Task: estimate the r2SCAN+U result for Ba2MgMoO6 (Fm-3m).
Answer: formation energy -2.87 eV/atom

Task: estimate the HSEsol result for Pb7BeSn8Te16 (Cm).
Answer: formation energy -0.33 eV/atom